DFT results

| Compound | Space group | Method | Result |
|---|---|---|---|
| SrCaVMoO6 | P42 | r2SCAN | largest atomic magnetic moment 1.41 μ_B; net magnetization 0.00 T; energy of the lowest non-ferromagnetic order relative to the ferromagnetic state -139 meV per magnetic atom |
| HfTiSn2O6 | R3, No. 146 | r2SCAN | modulus of rigidity (G) 22 GPa; Young's modulus E 54 GPa |